Computed values

Re (P6_3/mmc) / r2SCAN (remark: not checked against measurements) / ballistic conductance per cross-sectional area of the bulk crystal for [11-20] transport at 300 K: 1.11 ×10¹⁵ S/m²
PdSi (Pnma) / r2SCAN (remark: not checked against measurements) / ballistic conductance per cross-sectional area of the bulk crystal for [100] transport at 300 K: 0.605 ×10¹⁵ S/m²
W2N (I41/amd) / RPBE on rescaled r2SCAN geometries (remark: not checked against measurements) / ballistic conductance per cross-sectional area of the bulk crystal for [110] transport at 300 K: 0.873 ×10¹⁵ S/m²
OsSi (Pm-3m) / r2SCAN (remark: not checked against measurements) / ballistic conductance per cross-sectional area of the bulk crystal for [1-10] transport at 300 K: 0.457 ×10¹⁵ S/m²
Pt2Si (I4/mmm) / r2SCAN (remark: not checked against measurements) / ballistic conductance per cross-sectional area of the bulk crystal for [11-1] transport at 300 K: 0.804 ×10¹⁵ S/m²
TaC (Fm-3m) / r2SCAN (remark: not checked against measurements) / ballistic conductance per cross-sectional area of the bulk crystal for [111] transport at 300 K: 1.14 ×10¹⁵ S/m²